r2SCAN meta-GGA run on CrB-type YSi [Cmcm] (remark: not checked against measurements) finished: SF,open/SF,total = 100 %
r2SCAN on r2SCAN+rVV10 geometries run on a-SiO2 (normal density, bond-switching model), reaction Si-O + H2O → Si-OH + H-O of one molecule with one Si-O bond, at one 1.62 Å bond picked as typical, with the attacked Si bonded to 4 O, and the leaving O to 2 Si at an angle of 157° to the bond (remark: barely checked against measurements; the glass is a bond-switching model; probably about 0.2 eV too low, to judge by coupled cluster on molecules) finished: relative TS energy ΔETS (w.r.t. the gas-phase reactant and guest-free glass) = 1.79 eV, energy barrier relative to the most stable pre-reaction complex at the bond = 2.00 eV
B2GP-PLYP-D3(BJ)//ωB97X-D3(BJ) run on gaseous NbOCl2⁻, triplet, anion of: dichlorooxoniobium (remark: the singlet is spin-contaminated, so the true gap may differ much; a ground state's spin is unsure) finished: E(singlet) − E(triplet) = 0.13 eV
a mean-field microkinetic model on r2SCAN+rVV10//rev-vdW-DF2 (worse than guessing on published processes) run on thermal ALD of NiSi2 on Si-terminated NiSi2(111) using Ni(CH2CHCH2)2 and then Si3H8, doses: 10 Pa for 2 s then 100 Pa for 10 s, with 5 s purges (remark: this model missed its lab check; growth from the precursor alone may be false; the model has no sink for the precursor's carbon, so any that stays limits growth; no sign that the precursor is stable; saturation is unsure, as dense layers rebuild the surface; a dose's limit may be the assumed depth at some temperatures; near this end, the cycles swing, perhaps falsely, and their mean is taken) finished: upper bound of the ALD temperature window, 50–400 °C scan = 225 °C